Calculated properties

SCAN run on tetragonal CaO4Sb2 (I4/mmm) finished: hole eff. mass (directional harmonic avg.) = 1.940 m₀
r²SCAN run on tetragonal Bi2LaY (P4/mmm) finished: min. optical phonon freq. at Γ (imag. as negative) = 48.21 cm⁻¹